According to r2SCAN with half a core hole, an O atom (of a hydroxyl; neighbours In at 2.15 Å (which has 6 O), In at 2.16 Å (5 O), In at 2.64 Å (6 O); H at 0.970 Å; 0.97 Å from the defect) at interstitial H (charge +1; as a hydroxyl; nearest metals In at 2.5 Å, In at 2.6 Å, In at 2.9 Å, In at 3.2 Å and Zn at 3.2 Å) in amorphous InZnO_x (In/Zn = 1/1) (convolved with a 1 eV broadening function, energies calibrated on the observed peak of ZnO) (remark: not checked against measurements; a learned potential made the glass; includes a lasting rearrangement of the glass) has a peak cross-section of the O K-edge absorption (1st of 2 peaks) of 1.36 Mb and a peak cross-section of the O K-edge absorption (2nd of 2 peaks) of 0.87 Mb.